First-principles data

the Ba-Zn-In compound Ba4Zn2In [R-3m, No. 166] was studied in r²SCAN, where its formation energy from the elements equals -0.23 eV/atom.

P substituting for Ge in CaMgGe [P4/nmm] (1 in 8) was studied in GGA-PBEsol (remark: doubtful: the moment doesn't fit the electron count, so bands are partly filled on this k-mesh), where its net magnetic moment of the simulation cell (spin only) equals 0.625 μB and its largest local magnetic moment (spin contribution) equals 0.038 μB.